First-principles data

When a GaSe-type GaTe monolayer on a polar α-In$_2$Se$_3$ monolayer (1×1 on 1×1 cells, the polar layer strained to fit, as the polar layer's dipole switches from away from GaSe-type GaTe to toward it) is calculated with rev-vdW-DF2 with spin-orbit coupling (remark: not checked against measurements), the change in the mean electrostatic potential at GaSe-type GaTe's atoms relative to the polar layer's is 0.844 V.